| formula | case | functional | remark | defect level (0/-1) above EV of a-Si₃N₄ [eV] |
|---|---|---|---|---|
| Si dangling bond (backed by three N) with added O near the interface of SiO2 on Si3N4 | at a depth of 2.0 Å in amorphous Si₃N₄ from interface 1 | TASK | one site in one model; the glass itself may hold the carrier; a lower structure may be missing; the defect moves or rebonds away from this site; the same calculation in HSE06 missed its lab check | 0.45 |